| crystal | space group | theory | result |
|---|---|---|---|
| Cs2KBi2Cl9 | P321 | r2SCAN shifted to the HSE06 gap with spin–orbit coupling | onset of direct absorption at 1 per μm 3.12 eV; computed onset above band gap 0.15 eV; onset of direct absorption at 10 per μm 3.28 eV; direct absorption at 589 nm 0.00 per μm; efficiency of an ideal solar cell 0.5 μm thick by direct absorption 3.1 % |
| Rb2MnGeBr6 | Fm-3m | r2SCAN+U+rVV10 | net magnetic moment 0.00 μB/atom |